Calculated properties

CuInGe2O6 (R3) by HSE => mean density of states in a window of roughly ±0.4 eV centred on EF 0.436 states/eV per atom
CaGeO3 wollastonite (P-1, #2), Pt atom occupying a Ge lattice site (site 2 of 3), 1 in every 6 substituted by r2SCAN+rVV10 (remark: doubtful: it includes the strain energy of another functional's geometry) => energy of substitution 6.21 eV
Sr3GaO (Pm-3m, #221) by HSE => calculated band gap Eg 0.00 eV
Hf5Zn (P4/mmm, #123) by GGA-PBEsol => bulk modulus K 111 GPa
HfWNiSi3 (Pm) by LDA => mean density of states in a window of roughly ±0.4 eV centred on EF 0.445 states/eV per atom
Sc4C2Bi (R-3m, #166), W atom occupying a Sc lattice site (site 2 of 2), 6.25% W doping by r²SCAN => unit-cell edge length a 3.375 Å, c 38.75 Å, doped-site bond distance d_avg, averaged over the 3 nearest neighbours 2.053 Å, relative change in mean atomic volume -1.992 %
PtAl4Si (R-3m, #166) by HSE (remark: doubtful: it includes the strain energy of another functional's geometry) => formation enthalpy -0.52 eV/atom
TiZrTaSe6, Sn substituting for Ti in a sheet, 1 in 4 by GGA-PBEsol => calculated energy separation between the highest filled and lowest empty states 0.000 eV